First-principles data

B1 Ga1 N1 Sb1 (Cmm2) by r²SCAN+D3(BJ) → calculated VBM–CBM gap 0.0 eV
Pt1 Sc1 Ti1 (P-62m) by DFT (PBEsol) → near-Fermi-level density of states (DOS, window half-width ≈ 0.2 eV) 0.745 states/eV per atom
C1 Ce1 P1 Ru2 (Cmcm), biaxially strained by +0.75% in the (001) plane by DFT (r2SCAN) (remark: doubtful: the average over energy may be far from the value at the Fermi level itself, and can even change the other way) → near-Fermi-level density of states (DOS, window half-width ≈ 0.2 eV) 1.087 states/eV per atom
Mo4 Nb3 Ru1 (P4/mmm) by MACE-MPA-0 (machine-learned potential) → atomic volume 16 Å3/atom
C5 Cr1 Mo2 W2 (Amm2), biaxially strained by -1.5% in the (001) plane by r²SCAN-L → near-Fermi-level density of states (DOS, window half-width ≈ 0.2 eV) 0.204 states/eV per atom
GaAlO3 (P2/m) by SevenNet-0+D3(BJ) (machine-learned potential) → E_f -2.4 eV/atom
Pt2NiAgCo8 (P2/m), -1% uniaxial strain along [010] by HISS → total magnetic moment per atom 1.5 μB per atom
Al6 Cu1 Ni3 Pt2 (Amm2) by PBEsol+SOC → near-Fermi-level density of states (DOS, window half-width ≈ 0.4 eV) 0.339 states/eV per atom
In1 N6 Sc5 (P4/mmm) by PET-MAD-S 1.6 (machine-learned potential) → B_0 195 GPa
Fe2 Ni3 Pt1 (P4/mmm), biaxially strained by -1.6% in the (001) plane by PBEsol+DMFT → calculated VBM–CBM gap 0.0 eV
Fe2 O4 Yb1 (R-3m) by PBEsol+SOC (remark: 4f moments left out) → total magnetic moment per atom 1.1 μB per atom
rock salt PbTe (Fm-3m), +3.6% [110]/[001] shear strain by DFT-LDA → strain energy 2.085 meV/atom, shearing stress 0.575 GPa